First-principles data

formula	space group	case	functional	remark	magnetic moment [μ_B/atom]
tetragonal V2MoO6 (vanadium molybdenum oxide)	P4_2/mnm	(001) surface plane, 16.5 Å thick film	PBEsol+U	-	0.44
monoclinic NbCrS5 (niobium chromium sulfide)	P2_1/m	two-dimensional structure, number of layers: 1	r2SCAN+rVV10	-	0.36
Heusler AlCo2Zr	-	(110) surface plane, 10.6 Å thick film	DFT (PBEsol)	-	0.00
BaFeRhAs2	I-4m2	(100) surface, 7.9 Å film	r2SCAN+rVV10	-	0.45
tetragonal CeAu4Zn2 intermetallic	I4/mmm	-	mBEEF	-	0.16
TaMn2Fe2Cd	C2	-	HSE06 hybrid DFT	-	1.64
HoCuPb	P63mc	-	TM	-	1.23
monoclinic CrTe2I	C2/m	two-dimensional structure, number of layers: 1	DFT-LDA	-	0.75
Hf5Zr7Fe2Ni2	C2	-	r2SCAN meta-GGA	-	0.12
tetragonal FePt4Pd intermetallic	P4/mmm	-	r2SCAN meta-GGA	-	0.73
orthorhombic Rb2TiF5 (rubidium titanium fluoride)	Immm	(010) surface plane, 6.3 Å thick film	PBEsol+SOC	-	0.12
TiVAl2 intermetallic	-	(100)-cut slab, t_film ≈ 8 Å, surface ∥ parent {110}_tet, In replacing the outermost Al	r2SCAN meta-GGA	doubtful	0.09
orthorhombic V5MnRu6 intermetallic	Cmmm	-	WC	not the ground state	0.42
cubic holmium antimonide	Fm-3m	-	DFT (PBEsol)	-	1.88
V4Co3Os	Im-3m	-	DFT-LDA	-	0.71
rhombohedral NiAgCu5 intermetallic	R3m	-	r2SCAN meta-GGA	-	0.05
SbVO4	P21/c	(001) surface, 5.2 Å film	WC	not the ground state	0.00
HfMoO4	Cmmm	-	r2SCAN meta-GGA	-	0.33
hexagonal perovskite RbCoCl3	P63/mmc	(11-20) surface, 6.9 Å film	HISS	-	0.60
orthorhombic Ru3Co2Cu intermetallic	Amm2	(010) surface plane, 7.9 Å thick film	DFT (PBEsol)	-	0.59
rhombohedral CaNi3 intermetallic	R-3m	-	DFT (PBEsol)	doubtful	0.19
CoPtNi2Al2	P4mm	(110) surface, 4.0 Å film	DFT (PBEsol)	-	0.19
tetragonal Ni5Cu intermetallic	P4/mmm	(101) surface plane, 4.8 Å thick film	HSE06 hybrid DFT	-	0.75
cubic MnRuNiAl intermetallic	F-43m	-	DFT (PBEsol)	-	0.99